First-principles data

Task: estimate the rev-vdW-DF2 result for a bilayer of MoSSe (S-Mo-Se from the bottom) in AbA CbC stacking (sites lettered from the bottom, anions in capitals) (remark: not checked against measurements).
Answer: electrostatic potential step (vacuum above minus below) 1362.9 mV, interlayer shear mode of rigid layers 14.7 cm-1 and interlayer breathing mode of rigid layers 30.2 cm-1